Calculated properties

At the r2SCAN+D3(BJ) level, a 2D form of uranyl metaborate (UB₂O₆) (space group C2, monoclinic) (1 layer) shows an ionization potential of 8.25 eV. According to vdW-DF-cx, the (11-20) surface of LiMgH3 (space group R-3) (7.4 Å film) has an ionization potential of 5.26 eV. According to PBEsol, Ga₃As₂Sb(110) (space group Cmc2₁, orthorhombic) (12.1 Å film) has an ionization potential of 4.84 eV. According to HSE06, iron vanadate-IV(001) (7.1 Å film) (remark: not the ground state) has an ionization potential of 7.46 eV. According to BEEF-vdW, the (100) surface of CdVO3 (space group Pnma) (7.1 Å film) has an ionization potential of 3.84 eV. According to mTASK, a 2D form of Sb₄S₂SeTe₃ (space group Cm, monoclinic) (2 layers) (remark: doubtful) has an ionization potential of 5.99 eV. According to HISS, a 2D form of In₇GaSe₅S₃ (space group Pm, monoclinic) (1 layer) (remark: doubtful) has an ionization potential of 6.81 eV. According to rev-vdW-DF2, a 2D form of HfSn₂Se₆ (space group P3̄1m, trigonal) (2 layers) has an ionization potential of 6.20 eV. At the r²SCAN level, InGaAl₃P₅(100) (space group Imm2, orthorhombic) (5.9 Å film) shows an ionization potential of 5.66 eV. According to HSE06+D3(BJ), a 2D form of CaSb₂O₄ (space group C2/m, monoclinic) (1 layer) has an ionization potential of 5.70 eV. According to r²SCAN, PtBiSb(001) (space group P2₁3, cubic) (6.6 Å film) has an ionization potential of 4.51 eV. According to r²SCAN, a 2D form of NbS₂H (space group R3m, rhombohedral) (1 layer) has an ionization potential of 6.93 eV. At the r²SCAN level, the (010) surface of Cu2CdIn2Se5 (space group Cm) (4.1 Å film) shows an ionization potential of 4.95 eV. At the LDA level, Rb₂PdO₂(010) (space group Immm, orthorhombic) (12.3 Å film) shows an ionization potential of 2.48 eV. At the PBEsol level, the (10-10) surface of YScN2 (space group R-3m) (3.8 Å film) shows an ionization potential of 3.52 eV. At the r²SCAN level, the (10-10) surface of Sr3P2 (space group P-3m1) (17.6 Å film) shows an ionization potential of 3.34 eV.